Formula	Symmetry	Case	Theory	Remark	Result	measured
gurimite (Ba3V2O8)	-	aluminum on the vanadium site (Al_V), 1 in 4	DFT-r2SCAN	-	cell parameter a 5.867 Å; cell parameter along the c axis 21.05 Å; mean dopant–neighbour distance over the 4 closest atoms 1.750 Å; volume change per atom 0.677 %	-
Cu3BiSe4	Pmn21	-	OFR2	-	near-Fermi-level density of states (DOS, window half-width ≈ 0.4 eV) 0.642 states/eV per atom	-
α-GaF3	-	neutral interstitial hydrogen (H_i), 32-atom cell	DFT-r2SCAN	-	largest displacement of a host atom 0.308 Å	-
hexagonal VS	No. 187	(11-20) slab, 7.8 Å film	DFT-PBEsol	-	computed VBM–CBM gap 0.00 eV	-
triclinic Pd3InAs	No. 1	-	DFT-PBEsol	-	cell parameter a 4.162 Å; unit cell dimension b 5.594 Å; cell parameter along the c axis 7.542 Å	-
trigonal Nb3V2C2N3	No. 156	neutral vanadium-on-niobium antisite (site 3 of 3), 40-atom cell, from the pure elements	SCAN+rVV10	doubtful: it includes the strain energy of another functional's geometry	formation enthalpy 0.25 eV	-
L12 MnPt3	-	-	DFT (LDA)	-	near-Fermi-level density of states (DOS, window half-width ≈ 0.4 eV) 0.913 states/eV per atom; spin polarization near E_F 44.12 %; maximum local spin moment 3.604 μB	ordered moment 3.64 μB (Cu3Au type, for Mn)
tetragonal Zr2AuAg	No. 139	-	DFT-r2SCAN	-	near-Fermi-level density of states (DOS, window half-width ≈ 0.4 eV) 0.933 states/eV per atom	-
rhombohedral In2TeSe	No. 166	(11-20) slab, 8.5 Å film	WC	doubtful: it includes the strain energy of another functional's geometry	E_surf 0.36 J m-2	-
tetragonal Ta2Pd9Zn	No. 123	neutral vacant tantalum site (VTa), 24-atom cell, from the pure elements	DFT-HSE06	doubtful: it includes the strain energy of another functional's geometry	formation enthalpy 3.19 eV	-
rhombohedral Cd2HgZn2Se5	No. 160	(11-20) slab, 8.3 Å film	Stillinger-Weber (force field)	-	E_surf 0.76 J m-2	-
tetragonal Sr2TiO3F2	No. 129	(100) slab, 5.6 Å film	DFT-r2SCAN	-	computed direct band gap 3.572 eV	-
trigonal BeZnTe2	No. 156	neutral interstitial tellurium (Te_i), 36-atom cell, from the pure elements	DFT-PBEsol	-	formation enthalpy 2.59 eV	-
rhombohedral Co5Cu2	No. 166	(11-20) slab, 6.2 Å film	DFT-PBEsol	-	WF 4.58 eV	-
Co5Rh2Ni	Cm	-	HSE12s	doubtful: the run may have ended in a false, metastable or unconverged electronic or spin state	magnetization M 1.58 μ_B/atom	-
trigonal GeTe	No. 156	atomically thin sheet, 1 layer	HSE03+SOC	-	computed direct band gap 2.355 eV	-
trigonal BaCa2P2	No. 164	neutral vacant calcium site (VCa), 45-atom cell	DFT-HSE06	-	computed maximum gap around the Fermi energy 1.476 eV; total spin magnetic moment of the cell 2 μB; maximum local spin moment 0.226 μB	-
CdZn5S3Se3	R3	neutral S vacancy (site 3 of 3), 24-atom cell	DFT-HSE06	-	computed maximum gap around the Fermi energy 2.084 eV; computed gap between the highest occupied and lowest unoccupied levels 2.084 eV	-
chalcopyrite ZnGeSb2	-	-	AM05	-	computed VBM–CBM gap 0.00 eV	-
rhombohedral MgAu4Zn2Al	No. 166	(10-10) slab, 3.9 Å film	DFT-HSE06	-	near-Fermi-level density of states (DOS, window half-width ≈ 0.2 eV) 0.259 states/eV per atom	-
L12 TiIr3	Pm-3m	La substituting for Ti, 1 in 8	optB88-vdW	doubtful: it includes the strain energy of another functional's geometry	substitution energy E_sub 2.66 eV	-
monoclinic Ag3SbS2Se2	No. 5	arsenic on the sulfur site (AsS), 1 in 8	DFT-HSE06	-	computed gap between the highest occupied and lowest unoccupied levels 0.000 eV	-
monoclinic V3GaO8	No. 8	-	mBJ	-	maximum local spin moment 0.900 μB	-
cubic MnCo2Sn	No. 225	-	PBEsol+DMFT	-	max. long-lived d moment (PM state) 3.559 μB; largest instantaneous d-shell moment m_inst 3.708 μB	-
GaAl2PAs2	Immm	(001) surface, 11.3 Å film	r2SCAN+D3(BJ)	doubtful: it includes the strain energy of another functional's geometry	E_surf 0.90 J m-2	-
orthorhombic ScPtGa	No. 62	zirconium on the scandium site (ZrSc), 1 in 8	OFR2	-	near-Fermi-level density of states (DOS, window half-width ≈ 0.4 eV) 0.539 states/eV per atom	-
zircon-type HoVO4	-	(100) slab, 3.6 Å film	DFT-r2SCAN	-	magnetization M 0.67 μ_B/atom	-
tetragonal Hf4NiGe	No. 97	-	DFT-HSE06	-	computed VBM–CBM gap 0.00 eV	-
W2Se3Te	-	atomically thin sheet	DFT (LDA)	doubtful	ionization energy 5.25 eV	-
triclinic LaNiCu11	No. 2	neutral vacant copper site (VCu) (next to 12 Cu, 1 La and 1 Ni), 26-atom cell, from the pure elements	DFT-r2SCAN	-	formation enthalpy 0.92 eV	-
trigonal WSnS4	No. 164	-	HSE06+D3(BJ)	-	computed maximum gap around the Fermi energy 0.331 eV; computed gap between the highest occupied and lowest unoccupied levels 0.331 eV	-
Ba8Au5Ag	I-4	neutral Ba vacancy (next to 3 Au), 28-atom cell, from the pure elements	DFT-HSE06	doubtful: it includes the strain energy of another functional's geometry	formation enthalpy 1.00 eV	-